K2SrCdSb2 in Pmc2_1, orthorhombic was studied in DFT (PBEsol), where its lowest optical phonon at the zone centre (negative if imaginary) equals 47.98 cm⁻¹.
Sr5Ag4Al in P4/mmm was studied in DFT (r2SCAN) (remark: doubtful: it includes the strain energy of another functional's geometry), where its formation energy equals -0.20 eV per atom.
Within DFT (PBE), LaNiIn4 in Cmcm, orthorhombic is found to have a largest spin moment on one atom of 0.000 μB.
Fe2Co4PbSi in R-3m, rhombohedral (biaxially strained by -1% in the (0001) plane) was studied in DFT (PBE), where its volume equals 12.6 Å³ per atom.
Within DFT (r2SCAN), Ba3Ti2SnO9 in Cmmm, orthorhombic ([010], [100] shear strain component = +1.12%) is found to have an energy relative to the unstrained cell of 0.549 meV/atom and a shear stress of 1.117 GPa.
Tl9Sb2AsS9 in P3m1, trigonal (biaxially strained by +1% in the (11-20) plane) was studied in DFT (PBE), where its calculated smallest direct gap equals 1.571 eV.
Within PBE+D3(BJ), boron monophosphide (BP) in P-6m2, hexagonal (WC-type starting geometry) is found to have a density of 3.458 g/cm³, a mean distance to the nearest neighbour of 2.159 Å, a lattice constant a of 2.982 Å, a lattice constant c of 2.605 Å and a shortest distance from B to another atom of 2.159 Å. Experiment gives BP (sphalerite, F-43m) a density of 2.97 g/cm³ (theoretical (X-ray) density).
Within GW (G0W0 from PBE), cubic CsSnBr3 in Pm-3m is found to have a calculated band gap of 0.96 eV.